At the HSE06 level, the (V_Hf + V_O) complex in HfSiO4 (I41/amd, tetragonal) (lowest-energy configuration for each charge state) (remark: not checked against measurements) shows an E_f(strained) − E_f(unstrained) for q = -2 at EF = E_VBM, hydrostatic ΔV/V0 = -1.5% of 189 meV, an E_f(strained) − E_f(unstrained) for q = -2 at EF = E_VBM, hydrostatic ΔV/V0 = +1.5% of -239 meV, a formation energy at -2% (001) biaxial strain relative to the unstrained crystal, charge state -2, Fermi level at the valence band maximum of 59 meV, a formation energy at +2% (001) biaxial strain relative to the unstrained crystal, charge state -2, Fermi level at the valence band maximum of -349 meV, a strain-induced shift in formation energy for the lowest-energy defect orientation, uniaxial stress along [100], -1% strain, q = -2, EF = E_VBM of -6 meV and a strain-induced shift in formation energy for the lowest-energy defect orientation, uniaxial stress along [100], +1% strain, q = -2, EF = E_VBM of -108 meV.
At the HSE06 level, the (V_O + H_i) complex in quartz-type GeO2 (lowest-energy configuration for each charge state) (remark: not checked against measurements) shows an E_f(strained) − E_f(unstrained) for q = -1 at EF = E_VBM, hydrostatic ΔV/V0 = -1.5% of -42 meV, an E_f(strained) − E_f(unstrained) for q = -1 at EF = E_VBM, hydrostatic ΔV/V0 = +1.5% of 44 meV, a formation energy at -2% (001) biaxial strain relative to the unstrained crystal, charge state -1, Fermi level at the valence band maximum of -54 meV, a formation energy at +2% (001) biaxial strain relative to the unstrained crystal, charge state -1, Fermi level at the valence band maximum of 47 meV, a strain-induced shift in formation energy for the lowest-energy defect orientation, uniaxial stress along [100], -1% strain, q = -1, EF = E_VBM of -13 meV and a strain-induced shift in formation energy for the lowest-energy defect orientation, uniaxial stress along [100], +1% strain, q = -1, EF = E_VBM of -11 meV.